Simulation summary

Compound & Space group & Functional & Remark & Heat of formation [eV atom⁻¹] & measured \\
\hline
In$_3$Al$_2$PSb$_4$ & R3m & DFT (r2SCAN) & - & -0.26 & - \\
zincblende CdO & - & DFT (r2SCAN) & - & -1.17 & CdO (NaCl structure, Fm-3m): formation enthalpy -61 kcal/mol \\
ZnCd$_4$In$_2$S$_8$ & I$\bar{4}$m2 & PET-OMAD-S (machine-learned potential) & - & -0.62 & - \\
Ra$_4$SrO$_5$ & I4/m & SOGGA & doubtful: it includes the strain energy of another functional's geometry & -2.39 & - \\